DFT results

At the HSE06 level, nitrogen interstitial close to the amorphous Al2O3/amorphous InGaZnO4 interface (1.1 Å into the amorphous InGaZnO4 from interface 1, bonded to 1 Ga + 2 O at charge +3, bonded to 1 Al + 1 Ga + 1 O + 1 Zn at charge -1) (remark: one site in one model; this method missed its lab check) shows a one third of the trace of the 14N hyperfine tensor A, atom with the most spin, charge state 0 of 41.3 MHz.
According to HSE06, nitrogen interstitial close to the amorphous Al2O3/amorphous InGa3Zn2O8 interface (0.7 Å into the amorphous InGa3Zn2O8 from interface 2, bonded to 1 In + 2 O at charge +3, bonded to 1 Ga + 1 O + 2 Zn at charge -1) (remark: one site in one model; this method missed its lab check) has a one third of the trace of the 14N hyperfine tensor A, atom with the most spin, charge state +1 of 19.1 MHz.
According to HSE06, interstitial O at the interfaces of SiO2 on both polar surfaces of Al0.25Ga0.75N (2.4 Å into the Al0.25Ga0.75N from interface 2, the N face, (000-1), of Al0.25Ga0.75N against SiO2, bonded to 2 Al + 2 Ga at charge +2, bonded to 2 Al + 1 Ga at charge -2) (remark: one site in one model; this method missed its lab check) has a one third of the trace of the 14N hyperfine tensor A, atom with the most spin, charge state -1 of 34.2 MHz.
According to HSE06, N_O near the a-HfO2/a-InGa3Zn2O8 interface (0.6 Å from interface 1 in a-InGa3Zn2O8, coordinated by 1 Ga, 1 Hf and 1 Zn) (remark: one site in one model; this method missed its lab check) has a one third of the trace of the 14N hyperfine tensor A, atom with the most spin, charge state +2 of 33.6 MHz.
According to HSE06, N_O near the a-HfO2/a-InGaZn4O7 interface (6.5 Å from interface 2 in a-InGaZn4O7, coordinated by 1 Ga, 1 In and 2 Zn) (remark: one site in one model; this method missed its lab check) has a one third of the trace of the 14N hyperfine tensor A, atom with the most spin, charge state +3 of 24.0 MHz.
At the HSE06 level, an N dangling bond backed by three Ga, with the N replaced by Se, near the Si3N4/polar GaN interfaces (N-face GaN(000-1)/Si3N4, interface no. 2, 1.1 Å on the GaN side) (remark: one site in one model; this method missed its lab check) shows a one third of the trace of the 14N hyperfine tensor A, atom with the most spin, charge state +1 of 27.9 MHz.
At the HSE06 level, an O vacancy with added NH near the interface of amorphous Al2O3 on β-Ga2O3(-201) (1.1 Å into the β-Ga2O3 from interface 1) (remark: one site in one model; the passivant doesn't stay bonded at the defect; this method missed its lab check) shows a one third of the trace of the 14N hyperfine tensor A, atom with the most spin, charge state +1 of 31.0 MHz.
According to HSE06, O_i near the HfO2/GaN(0001) interface (3.3 Å into the GaN from interface 1, the Ga face, (0001), of GaN against HfO2, bonded to 4 Ga at charge +2, bonded to 2 Ga + 1 N at charge 0) (remark: one site in one model; the defect moves or rebonds away from this site; this method missed its lab check) has a one third of the trace of the 14N hyperfine tensor A, atom with the most spin, charge state +1 of 29.4 MHz.